DFT results

At the r2SCAN+rVV10 level, SbAsTe3 (C2/m) shows a bulk modulus B of 25 GPa. At the r²SCAN level, K2GeF6 (P63mc) shows a bulk modulus B of 29 GPa. At the r²SCAN level, NaPtGe (Pnma) shows a bulk modulus B of 89 GPa. According to r2SCAN+D4, ThOSe (P4/nmm) has a bulk modulus B of 129 GPa. According to r²SCAN, Y3PdGe3 (C2/m) has a bulk modulus B of 93 GPa. At the r2SCAN+U+rVV10 level, Sr2CuO3 (Immm) shows a bulk modulus B of 112 GPa. According to r²SCAN, PtAl16Ti7O40 (Fmm2) has a bulk modulus B of 202 GPa. At the GGA-PBEsol level, ThCu4Au (F-43m) shows a bulk modulus B of 146 GPa.